Calculated properties

r2SCAN+rVV10 run on Zn_2 supported on Si(100)(2×1)-H, two H per dimer (one on each dimer atom), lowest-energy structure found, unreacted with the surface (remark: this method missed its lab check) finished: E_b/n relative to isolated adatoms (positive = attractive) = 0.11 eV, dissociation energy for loss of one atom as an isolated adatom = 0.23 eV, energy per metal atom referenced to the bulk phase of the metal = 1.30 eV, mean adsorption energy per atom relative to free atoms (positive = exothermic) = 0.39 eV
HSE06+D3(BJ)//r2SCAN+rVV10 run on Mn_4/ML-MoSe2 (ML = monolayer), lowest-energy structure found, unreacted with the surface (remark: the same calculation in r2SCAN+rVV10 missed its lab check) finished: E_b/n relative to isolated adatoms (positive = attractive) = 0.56 eV, mean adsorption energy per atom relative to free atoms (positive = exothermic) = 1.35 eV
r2SCAN+rVV10 run on Pd_3/SiO2(101) (α-cristobalite, 2.4 OSiMe3 nm⁻², 2.4 OH nm⁻²), lowest-energy structure found, unreacted with the surface (remark: this method missed its lab check; may include a change of the surface itself; an atom lies within the surface; rests on an intact structure that is metastable against reacting with the surface; the flat form isn't level) finished: E_b/n relative to isolated adatoms (positive = attractive) = 0.30 eV, dissociation energy for loss of one atom as an isolated adatom = 0.62 eV, mean adsorption energy per atom relative to free atoms (positive = exothermic) = 2.18 eV